{"formula": "4H-SiC with a nitrided SiO2 dielectric on its polar faces", "case": "added C atom (bonded to 4 C at 1.63 to 1.69 Å; 5.8 Å into the 4H-SiC from the interface at the Si face (0001) of 4H-SiC) at C on Si's site (charge 0; 5.8 Å into the 4H-SiC from the interface at the Si face (0001) of 4H-SiC) in a stack", "xc": "HSE06 hybrid DFT", "remark": "one small model of the interface", "ground-state IAO charge of C [e]": 0.09}